alpha-quartz silica, Zr-on-Si substitution, charge -1, spin 1/2, about C2 symmetry, nucleus: Zr with 4 O at 2.00 to 2.02 Å, part of the defect and with the most spin
functional: HSE06
remark: a lower, rearranged state exists
∫(ρ↑ − ρ↓) dV over the atom's Voronoi cell: 0.644 electrons
l = 0 projected spin population in the atom's PAW sphere: 0.088 electrons
net p-electron spin within the atom's projector augmented-wave sphere: -0.004 electrons
d-orbital spin population in the atom's PAW sphere: 0.393 electrons
f-orbital spin population in the atom's PAW sphere: 0.001 electrons

4H-silicon carbide, O-P pair (O(C)–P(Si)), 4H polytype, charge +2, spin 1/2, on the hexagonal site of C and the quasi-cubic site of Si, about Cs symmetry, nucleus: C with 4 Si at 1.87 to 1.90 Å, 4.57 Å from the atom with the most spin, mean of 2 alike
functional: r2SCAN on HSE06 geometries
∫(ρ↑ − ρ↓) dV over the atom's Voronoi cell: 0.018 electrons

monoclinic HfO2 (P21/c), Zr on Hf's site, charge -1, spin 1/2, about C1 symmetry, nucleus: Zr with 7 O at 2.11 to 2.30 Å, part of the defect and with the most spin
functional: DD-PBE0 on HSE06 geometries
∫(ρ↑ − ρ↓) dV over the atom's Voronoi cell: 0.430 electrons

diamond cubic silicon (Fd-3m, no. 227), B-Fe pair (B(Si)–Fe(i)), charge +1, spin 2, about Cs symmetry, nucleus: Si with 4 Si at 2.37 to 2.45 Å and 1 Fe at 2.49 Å, 2.49 Å from the atom with the most spin
functional: HSE06
∫(ρ↑ − ρ↓) dV over the atom's Voronoi cell: 0.061 electrons
l = 0 projected spin population in the atom's PAW sphere: 0.003 electrons
net p-electron spin within the atom's projector augmented-wave sphere: 0.029 electrons
d-orbital spin population in the atom's PAW sphere: -0.002 electrons

zinc blende Si0.5Ge0.5, vacancy-F pair (V(Ge)–F(i)), an ordered alloy, charge -2, spin 1/2, about Cs symmetry, nucleus: Si with 4 Ge at 2.39 to 2.41 Å, 2.39 Å from the atom with the most spin, mean of 2 alike
functional: PBEsol on HSE06 geometries
∫(ρ↑ − ρ↓) dV over the atom's Voronoi cell: 0.028 electrons

β-Si3N4 (P63/m), Mn on Si's site, charge 0, spin 3/2, about Cs symmetry, nucleus: Si with 4 N at 1.73 to 1.75 Å, 3.1 Å from the atom with the most spin, mean of 2 alike
functional: r2SCAN on HSE06 geometries
∫(ρ↑ − ρ↓) dV over the atom's Voronoi cell: 0.010 electrons